According to rev-vdW-DF2, substitutional Pt at the Si site 1.6 Å below the Ni/Si-terminated NiSi(010) surface (cell edges b₀ < a₀ < c₀) (remark: a host atom moved far off its site) has a height of the platinum atom over the uppermost atoms of the pristine surface of -1.28 angstrom, an off-center displacement of Pt of 0.63 angstrom, a nearest-neighbor Pt–Si distance of 2.33 angstrom, a nearest-neighbor Pt–Ni distance of 2.47 angstrom, a partial charge on Pt from Bader analysis of -0.93 e and a maximal displacement magnitude among host atoms of 1.40 angstrom.

According to rev-vdW-DF2, Pt substituting for one Al atom in the top layer of Al/Ir-terminated IrAl(110) has a height of the platinum atom over the uppermost atoms of the pristine surface of 0.06 angstrom, an off-center displacement of Pt of 0.06 angstrom, a nearest-neighbor Pt–Ir distance of 2.70 angstrom, a nearest-neighbor Pt–Al distance of 2.88 angstrom, a partial charge on Pt from Bader analysis of -0.44 e and a maximal displacement magnitude among host atoms of 0.13 angstrom.